Simulation summary

Within HSE06, Ba₂MgSeO₆ (space group No. 225) is found to have a theoretical Eg^dir of 2.65 eV.